First-principles data

## InGaZnO$_{4}$ in the amorphous state, O atom (bonded to 1 In, 1 Ga and 2 Zn; 3.61 Å from the defect) at interstitial H (charge +1; as a hydroxyl; nearest metals Ga at 2.4 Å, In at 2.6 Å, Ga at 2.8 Å, Ga at 2.9 Å and Zn at 3.0 Å)
LAK on r2SCAN geometries results
remark: such values missed their lab check; a learned potential made the glass; includes a lasting rearrangement of the glass
quadrupole coupling C_Q of ¹⁷O: 2.10 MHz

## clean ruthenium (0001) surface, methoxo(methyl)bis(methylcyclopentadienyl)hafnium adsorbed on a full inhibitor layer of butanal (bound by butanal → C4H7O* + ½ H2; 3.8 per nm²), surface cell area 1.57 nm²
transition-state theory on rev-vdW-DF2//r2SCAN+rVV10 results
remark: not checked against measurements; with estimated vibrations
Arrhenius activation energy of molecular desorption (250 °C): 0.59 eV
log10 of the rate constant of molecular desorption in s⁻¹ (150 °C): 11.6
log10 of the rate constant of molecular desorption in s⁻¹ (250 °C): 13.0

## an O vacancy near the interface of amorphous SiO2 on amorphous InGaZnO4 (model 2), 0.5 Å into the amorphous SiO2 from interface 2, total charge +2, reaction: H in the O vacancy + H on a nearby anion → the vacancy + H2
r2SCAN + transition-state theory with a kT/h prefactor results
remark: one path at one site in one model; not checked against measurements
log10 of the zero-point-corrected reverse rate per second (at 125 °C): 4.0
log10 of the zero-point-corrected reverse rate per second (at 400 °C): 7.9

## gaseous TaO(NH2), name: amidooxotantalum
PBE0-D3(BJ)//ωB97X-D3(BJ) results
remark: not checked against measurements
vertical ionization energy: 7.22 eV
adiabatic ionization energy: 7.11 eV
vertical electron affinity: 0.83 eV
adiabatic electron affinity: 0.95 eV
anion vertical detachment energy: 1.24 eV

## the gas-phase dissociative ionization e⁻ + NbCl5(CO) → NbCl5⁺ + CO + 2 e⁻
r2SCAN-D4//ωB97X-D3(BJ) results
remark: not checked against measurements
thermochemical threshold energy at 0 K: 10.39 eV

## an O vacancy near the interface of orthorhombic Hf0.5Zr0.5O2(100) on amorphous SiO2, 4.6 Å into the amorphous SiO2 from interface 2, at a site bonded to 2 Si
HSE06 results
remark: one site in one model; a metastable level; not converged with the cell's size; this method missed its lab check
transition level above valence band of orthorhombic Hf0.5Zr0.5O2 (+2/+1): 3.63 eV
transition level below conduction band of orthorhombic Hf0.5Zr0.5O2 (+2/+1): 1.94 eV
transition level above valence band of amorphous SiO2 (+2/+1): 4.19 eV
transition level below conduction band of amorphous SiO2 (+2/+1): 3.28 eV

## a free-standing (011) film of 8 cation layers cut from polar orthorhombic (Pca21) ZrO2, polar axis c, with 1 × (3 O replaced by 2 N) on each face per 38 Å² cell
r2SCAN+rVV10 results
remark: not checked against measurements; it may have no barrier to the lower form; only metastable
mean bond length in cation layer 7 (counted from the polarization's positive face): 2.159 Å
mean bond length in cation layer 8 (counted from the polarization's positive face): 2.069 Å

## reactant complex of the gas-phase oxidative addition Ru(chd)(CO)2 + HCl → RuH(chd)Cl(CO)2, singlet; chd: 1,3-cyclohexadiene
r2SCAN-D4//ωB97X-D3(BJ) results
remark: not checked against measurements
enthalpy at 298 K relative to the separated reactants: -39.2 kJ/mol

## clean (110) surface of molybdenum, one impact of a neutral 25 eV Ar atom, perpendicular impact on a slab at 0 K, lateral offsets of 1.56 and 1.68 Å from two uppermost Mo atoms, depth positive below the highest host atom and negative above
r2SCAN molecular dynamics results
remark: one trajectory, not a mean
gain in potential energy (at 49.7 fs): 11.49 eV
gain in potential energy (at 118.2 fs): 16.60 eV
gain in potential energy (at 139.9 fs): 17.32 eV
gain in potential energy (at 160.2 fs): 15.43 eV
gain in potential energy (at 199.8 fs): 12.90 eV
gain in potential energy (at 244.9 fs): 9.75 eV

## hydrolysis of the Si–C bond in Si(CH$_{2}$SiH$_{3}$)$_{2}$F-CH$_{2}$SiH$_{3}$ (a cluster model of SiC or SiCO) by water in aqueous solution, +3 explicit H2O, pure H2O, associative, not the lowest path found
ωB97M-V/SMD//B3LYP-D4 results
remark: this method missed its lab check
Gibbs energy barrier at 25 °C (largest rise from the reactants or any minimum reached first): 186.7 kJ/mol

## the gas-phase reaction PH2(SMe) → PH2 + SMe
a collision-limit estimate on PBE0-D3(BJ) results
remark: not checked against measurements
log10 of an upper bound on the high-pressure rate constant in s⁻¹ (200 °C): -11.1
log10 of an upper bound on the high-pressure rate constant in s⁻¹ (300 °C): -6.1
log10 of an upper bound on the high-pressure rate constant in s⁻¹ (400 °C): -2.5

## perovskite LaLuO3, (001) film at +3% biaxial strain, space group P21/m, pseudocubic axes a ≤ b, single domain at 0 K and fixed strain
PBEsol results
remark: not checked against measurements
permittivity between fields of ±1 MV/cm (normal to the film): 26.0
polarization induced by 1 MV/cm (normal to the film): 2.21 μC/cm²
energy density stored at 1 MV/cm (normal to the film): 1.11 J/cm³